DFT results

[r2SCAN] niobium trialuminide [I4/mmm, #139], vacancy-mediated migration of Zn, Al-substitutional, in a pair with V_Al, rich limits at Δμ_i = 0 or zero vacancy formation energy, whichever is reached first, without other compounds (remark: this method missed its lab check; diffusion in real samples may be far faster): activation energy of diffusion with equilibrium vacancies (Nb-rich) = 3.08 eV, activation energy of diffusion with equilibrium vacancies (Al-rich) = 3.72 eV
[optB86b-vdW on r2SCAN geometries] Al3 Ni2 [P-3m1, #164], vacancy-mediated migration of Ge, Al-substitutional, in a pair with V_Al, rich limits at Δμ_i = 0 or zero vacancy formation energy, whichever is reached first, without other compounds (remark: the same calculation in r2SCAN missed its lab check; an upper bound; diffusion in real samples may be far faster): activation energy of diffusion with equilibrium vacancies (Ni-rich) = 2.46 eV, activation energy of diffusion with equilibrium vacancies (Al-rich) = 3.49 eV
[RPBE on r2SCAN geometries] molybdenum phosphide [P-6m2, #187], vacancy-mediated migration of Au, P-substitutional, in a pair with V_P, rich limits at Δμ_i = 0 or zero vacancy formation energy, whichever is reached first, without other compounds (remark: the same calculation in r2SCAN missed its lab check; diffusion in real samples may be far faster): activation energy of diffusion with equilibrium vacancies (Mo-rich) = 3.11 eV, activation energy of diffusion with equilibrium vacancies (P-rich) = 4.36 eV
[PBEsol on r2SCAN geometries] Os [P63/mmc], Ir migration by the vacancy mechanism, on Os's site, paired with a vacancy of Os (remark: the same calculation in r2SCAN missed its lab check on differences between solutes): activation energy of diffusion with equilibrium vacancies = 6.58 eV, activation energy of diffusion at a fixed vacancy concentration = 3.11 eV
[optB86b-vdW on r2SCAN geometries] niobium disilicide [P6_222, #180], vacancy-mediated migration of Ru, Nb-substitutional, in a pair with V_Nb, rich limits at Δμ_i = 0 or zero vacancy formation energy, whichever is reached first, without other compounds (remark: the same calculation in r2SCAN missed its lab check; an upper bound; diffusion in real samples may be far faster): activation energy of diffusion with equilibrium vacancies (Nb-rich) = 8.28 eV, activation energy of diffusion with equilibrium vacancies (Si-rich) = 6.68 eV
[RPBE on r2SCAN geometries] MoN [Pnma], Pd migration by the vacancy mechanism, on Mo's site, paired with a vacancy of Mo, axes b < c < a, rich limits set by the pure elements or spontaneous vacancies, ignoring other compounds (remark: the same calculation in r2SCAN missed its lab check; the perfect host can distort, which makes this less sure; a structure wasn't relaxed in its final electronic state; diffusion in real samples may be far faster): activation energy of diffusion with equilibrium vacancies (Mo-rich) = 2.77 eV, activation energy of diffusion with equilibrium vacancies (N-rich) = 2.33 eV